Calculations on [Ti(C6H4O2)2(OH)2]²⁻ dissolved in water (distorted octahedral, singlet, ligand bound by 4 phenolic O; ligand, in any protonation state: catecholate) with B3LYP-D4/C-PCM with no outer waters yield a shortest bond length from Ti to the ligand's phenolic O of 1.986 Å, a longest bond length from Ti to the ligand's phenolic O of 2.029 Å, a d_min(Ti–OH) of 1.902 angstrom and a length of the longest titanium–hydroxide bond of 1.927 angstrom.